Simulation summary

| crystal | case | method | remark | mean bond length of F bound to 1 cation (at the surface) [Å] | mean Bader charge of F bound to 1 cation (at the surface) [e] | mean bond length of O bound to 3 cations (at the surface) [Å] | mean Bader charge of O bound to 3 cations (at the surface) [e] | mean bond length of OH bound to 1 cation (at the surface) [Å] | mean Bader charge of OH bound to 1 cation (at the surface) [e] |
|---|---|---|---|---|---|---|---|---|---|
| unsupported (112) nanosheet comprising 8 cationic layers of t-ZrO$_{2}$ (P42/nmc) | 1 adsorbed HF per face per 37 Å² surface unit cell, indices based on a 3.6 × 3.6 × 5.2 Å unit cell | r²SCAN+rVV10 | not checked against measurements; it may have no barrier to the lower form; only metastable | 1.94 | -0.72 | 2.10 | -1.31 | 1.92 | -0.59 |